First-principles data

At the r2SCAN+rVV10 with HSE06 band edges level, the 2D heterostructure MoSeTe/Bi2Se3 (remark: unreliable, as it has next to no gap; this method failed a lab check: barrier for holes) shows a valence-band edge of Bi2Se3 above that of MoSeTe of -1.185 eV.
At the r2SCAN+rVV10 with HSE06 band edges level, monoclinic TaTe2(20-1) deposited on wurtzite-stannite Cu2MgSiS4(010) (remark: this method failed a lab check: a barrier's change between two metals on one substrate) shows a φBn of 2.33 eV and a φBp of 0.78 eV.
According to r2SCAN+rVV10 with HSE06 band edges, cubic TiW(100) [bcc (100)] deposited on tetragonal PtS(101) (remark: this method failed a lab check: a barrier's change between two metals on one substrate) has a φBn of 0.97 eV and a φBp of 0.59 eV.
According to r2SCAN+rVV10, the Mg(0001)/C-terminated tungsten carbide-type WC(0001) interface has a work of interfacial separation per unit area of 4.49 J m-2, a work of adhesion (capped at twice the metal surface energy) of 1.33 J m-2, a Young–Dupré contact angle of 0 ° and an equilibrium interfacial distance d0 of 1.32 Å.
At the r2SCAN with hybrid band edges level, amorphous Y0.6Zn0.4O1.3 on InAs (remark: a learned potential made the glass; this method failed its lab check) shows a conduction-band edge of Y0.6Zn0.4O1.3 above that of InAs of 2.36 eV and a valence-band edge of InAs above that of Y0.6Zn0.4O1.3 of 2.172 eV.
According to r2SCAN+rVV10 with HSE06 band edges, the Au(111)/pseudobrookite-type Ta3N5(011) interface has a φBn of 0.29 eV.
According to r2SCAN+rVV10, the TiSe2/1L-WSSe (Se side down) contact has an unrelaxed work of separation W_sep of 0.285 J m-2, a monolayer–substrate separation of 3.473 Å, a work function Φ of the contact of 5.517 eV and a shift of the vacuum level caused by the 2D overlayer of 0.403 eV.
At the r2SCAN level, crystalline TaC on amorphous HfO2 with 7 O/nm² between them (remark: a learned potential made the glass) shows a work function Φ of the detached electrode of 5.502 eV.
According to r2SCAN+rVV10 with HSE06 band edges, the 2D heterostructure PtTeSe/MoxW1−xS2 (x = 0.75) (remark: this method failed a lab check: barrier for holes) has a valence-band edge of Mo0.75W0.25S2 above that of PtTeSe of -0.511 eV.
According to r2SCAN+rVV10 with HSE06 band edges, monolayer GaS on NiTe2 (remark: this method failed a lab check: a barrier's change between two contacts, against spectra) has a φBn of 0.984 eV and a φBp of 2.29 eV.
At the r2SCAN+rVV10 with HSE06 band edges level, a monoclinic TiS3(001)/NaCl-type KI(100) heterostructure shows a valence-band edge of TiS3 above that of KI of 0.26 eV and a conduction-band edge of TiS3 above that of KI of -3.37 eV.
At the r2SCAN+rVV10 with HSE06 band edges level, an orthorhombic YF3(010)/cubic SrN2O6(110) heterostructure shows a valence-band edge of YF3 above that of SrN2O6 of -1.56 eV and a conduction-band edge of YF3 above that of SrN2O6 of 2.97 eV.
According to r2SCAN with HSE06 band edges, crystalline TaW on amorphous Al2O3 (remark: a learned potential made the glass; doubtful) has a φBp of 4.193 eV.
At the r2SCAN+rVV10 with dielectric-dependent hybrid r2SCAN band edges level, F-43m CdS(110) on F-43m AlAs(110) (remark: this method missed its lab check) shows a conduction-band edge of CdS above that of AlAs of -0.85 eV.
At the r2SCAN level, crystalline NbAlC2 on an a-Al2O3 substrate, interfacial oxygen 2 nm⁻² (remark: a learned potential made the glass; this method failed its lab check) shows a Φm,eff of 3.771 eV.
According to r2SCAN+rVV10, hexagonal WSe2(0001)/monoclinic AlGa3N4(010) [wurtzite (11-20)] has an interface separation energy of 0.38 J m-2, a shortest nearest-neighbour distance across the interface of 3.10 Å and an interfacial dipole shift of -0.32 eV.